Computed values

unsupported 6-cation-layer (100) slab cleaved from ferroelectric o-Hf0.5Zr0.5O2 (Pca21), polar axis c, Hf and Zr in alternate planes, 1×2 cell, bare, doped with 1 Sr for Hf and 1 O vacancy per 51 Å² cell, dopants in the second cation layer at the face with the lower vacuum level before doping | PBEsol on r2SCAN+rVV10 geometries (remark: not checked against measurements; includes a lasting rearrangement of the host) | solution energy (taking up rock-salt SrO and giving off monoclinic HfO2): 0.343 eV per Sr | change on doping in the vacuum-level step (face with the higher vacuum level before doping minus face with the lower vacuum level before doping): 0.33 eV